DFT results

r²SCAN predicts that CaCoP (C2/m) has a permittivity at 633 nm (ε1) of 0.33 and a permittivity at 633 nm (ε2) of 12.